Task: estimate the r2SCAN+rVV10 result for the band of the bend of CH bonded to two C and Ru (mixed with the wag of CH2 bonded to two C; the 2nd highest in wavenumber of 8 such; one mode per cell) at the reacting site after the step Ru(chd)(CO)3 → Ru(chd)(CO)2* + CO (chd = 1,3-cyclohexadiene) on low-cristobalite SiO2(101) (single-silanol coverage: 4.9 nm⁻²) (lateral cell size 1.6 nm²) (remark: not checked against measurements; the product may have lower forms).
Answer: out-of-plane IR intensity per cell 1.3 km/mol